Simulation summary

fluorite-type CoSi2 by DFT-PBEsol => electronic density of states near the Fermi level (within about 0.2 eV) 0.337 states/eV per atom, avg. Fermi velocity vF 7.629 10⁵ m/s, G_Hill 73.33 GPa, Young's modulus E in the Hill approximation 195.5 GPa, elastic constant C11 262.8 GPa, elastic constant C12 160.9 GPa; vs measured: Young's modulus = 160 GPa, C11 = 225 GPa (single crystal, 298 K, ultrasonic), C12 = 138 GPa (single crystal, 298 K, ultrasonic)
In2Ga2P3Bi in Cm, no. 8 by DFT-PBE (remark: doubtful) => electronic density of states near the Fermi level (within about 0.2 eV) 0.097 states/eV per atom
GaGe2SbTe5 in P3m1, +0.75% biaxial strain in the (0001) plane by rVV10 (remark: doubtful) => electronic density of states near the Fermi level (within about 0.2 eV) 0.307 states/eV per atom
InAu3Sb in P2/m, no. 10 by PBE+D3 => electronic density of states near the Fermi level (within about 0.2 eV) 0.351 states/eV per atom
Ru2RbGe2 in Fddd, no. 70, -1% biaxial strain in the (100) plane by DFT-PBE (remark: doubtful) => electronic density of states near the Fermi level (within about 0.2 eV) 0.479 states/eV per atom
FeBr2, sheet by WC => electronic density of states near the Fermi level (within about 0.2 eV) 0.867 states/eV per atom, spin polarisation near the Fermi level -100 %, average two-dimensional elastic modulus E2D 39.36 N/m, highest spin magnetic moment among all atomic sites 3.542 Bohr magnetons
WN in Fm-3m, no. 225 by rSCAN => electronic density of states near the Fermi level (within about 0.2 eV) 0.634 states/eV per atom, avg. Fermi velocity vF 8.326 10⁵ m/s, relative energy vs. the wurtzite polymorph 414.8 meV per atom
Pd2CoNiSn2Si2 in Pm, on the lattice of Pd2CoNiGe2Si2 by DFT-PBE => electronic density of states near the Fermi level (within about 0.2 eV) 0.252 states/eV per atom
Rh2Ir in P-3m1, no. 164, -1.6% biaxial strain in the (0001) plane by optB88-vdW => electronic density of states near the Fermi level (within about 0.2 eV) 1.202 states/eV per atom
NbHfN2 in P4/mmm, no. 123 by DFT-PBEsol => electronic density of states near the Fermi level (within about 0.2 eV) 0.424 states/eV per atom, avg. Fermi velocity vF 8.636 10⁵ m/s
Pt2GeSi in P21/m, +2.25% shear strain between [010] and [001] by DFT-PBE => electronic density of states near the Fermi level (within about 0.2 eV) 0.268 states/eV per atom, strain energy per atom 1.868 meV per atom, shear stress τ 1.635 GPa
ZnMnTe2 in R-3m, no. 166, +2.4% uniaxial strain along [0001] by DFT-PBE => electronic density of states near the Fermi level (within about 0.2 eV) 0.494 states/eV per atom, avg. Fermi velocity vF 4.984 10⁵ m/s, spin polarisation near the Fermi level 1.20 %, highest spin magnetic moment among all atomic sites 3.631 Bohr magnetons
In4CuAg in I422, no. 97, -2% biaxial strain in the (110) plane by DFT-PBEsol => electronic density of states near the Fermi level (within about 0.2 eV) 0.361 states/eV per atom, mean biaxial stress (tension positive) -2.278 GPa
RuFeCr2N in P4/mmm, no. 123, +2% biaxial strain in the (110) plane by r2SCAN+rVV10 => electronic density of states near the Fermi level (within about 0.2 eV) 1.169 states/eV per atom
rhombohedral Sb, +2% biaxial strain in the (0001) plane, other dimensions held by SCAN (remark: doubtful) => electronic density of states near the Fermi level (within about 0.2 eV) 0.092 states/eV per atom
NiFe2 in P-3m1, no. 164, -1.2% biaxial strain in the (0001) plane by DFT-PBE => electronic density of states near the Fermi level (within about 0.2 eV) 1.214 states/eV per atom, avg. Fermi velocity vF 2.701 10⁵ m/s, spin polarisation near the Fermi level -64.53 %, highest spin magnetic moment among all atomic sites 2.514 Bohr magnetons, mean biaxial stress (tension positive) -5.213 GPa
Mo3Nb2 in C2/m, no. 12, +2% uniaxial strain along [100], other dimensions held by r2SCAN+D3(BJ) => electronic density of states near the Fermi level (within about 0.2 eV) 0.539 states/eV per atom
Al2CoTi in P3m1, no. 156 by PW91 => electronic density of states near the Fermi level (within about 0.2 eV) 0.763 states/eV per atom, spin polarisation near the Fermi level -29.62 %, highest spin magnetic moment among all atomic sites 0.524 Bohr magnetons
BiGa in P4/mmm, no. 123, on the lattice of GaSb by DFT-PBE => electronic density of states near the Fermi level (within about 0.2 eV) 0.466 states/eV per atom, avg. Fermi velocity vF 10.46 10⁵ m/s
CoMoSi in P-62m, no. 189 by DFT-PBE => electronic density of states near the Fermi level (within about 0.2 eV) 1.114 states/eV per atom
Hf2WRuN4 in Pmmm by DFT (LDA) => electronic density of states near the Fermi level (within about 0.2 eV) 0.560 states/eV per atom
Si3C in P-4m2, no. 115, +3.6% biaxial strain in the (001) plane by r2SCAN+D3(BJ) => electronic density of states near the Fermi level (within about 0.2 eV) 0.050 states/eV per atom
BaN2 in I4/mmm by DFT-r2SCAN => electronic density of states near the Fermi level (within about 0.2 eV) 0.566 states/eV per atom, avg. Fermi velocity vF 5.310 10⁵ m/s
ZrWS4, sheet by DFT-PBEsol => electronic density of states near the Fermi level (within about 0.2 eV) 0.501 states/eV per atom
TiTa2C3 in Immm, no. 71, -0.5% biaxial strain in the (010) plane by DFT-PBE => electronic density of states near the Fermi level (within about 0.2 eV) 0.307 states/eV per atom, strain energy per atom 1.283 meV per atom, mean biaxial stress (tension positive) -3.816 GPa
δ′-NbN in P6_3/mmc, no. 194, started as NiAs type by DFT-PBE => electronic density of states near the Fermi level (within about 0.2 eV) 0.316 states/eV per atom, avg. Fermi velocity vF 4.014 10⁵ m/s, total energy with respect to the P63/mmc structure 132.7 meV per atom
NbCrS4 in P-6m2, no. 187 by rev-vdW-DF2 (remark: doubtful) => electronic density of states near the Fermi level (within about 0.2 eV) 0.474 states/eV per atom
Al3Cu2 in P-3m1, no. 164, +1.6% biaxial strain in the (0001) plane, other dimensions held by DFT-r2SCAN => electronic density of states near the Fermi level (within about 0.2 eV) 0.229 states/eV per atom, strain energy per atom 6.823 meV per atom, mean biaxial stress (tension positive) 4.439 GPa
NaZn2Ga2 in I4/mmm by optB88-vdW => electronic density of states near the Fermi level (within about 0.2 eV) 0.415 states/eV per atom
L10 FeNi in P4/mmm, no. 123 by DFT (LDA) => electronic density of states near the Fermi level (within about 0.2 eV) 0.686 states/eV per atom, avg. Fermi velocity vF 4.304 10⁵ m/s, spin polarisation near the Fermi level -37.09 %, highest spin magnetic moment among all atomic sites 2.538 Bohr magnetons; vs measured: Fe0.5Ni0.5 (alloy, Fm-3m): ordered moment = 2.6 μB (for Fe, neutron diffraction and magnetometry)
NiAuSn2 in P-3m1 by DFT-r2SCAN => electronic density of states near the Fermi level (within about 0.2 eV) 0.424 states/eV per atom, avg. Fermi velocity vF 7.764 10⁵ m/s
ZnCuPI in Pmm2, no. 25, at 1 GPa by TPSS => electronic density of states near the Fermi level (within about 0.2 eV) 0.364 states/eV per atom, avg. Fermi velocity vF 4.509 10⁵ m/s